{"formula": "ZnBeTe2", "sg": "I-42d, #122", "xc": "HSE", "computed band-gap energy [eV]": 2.81}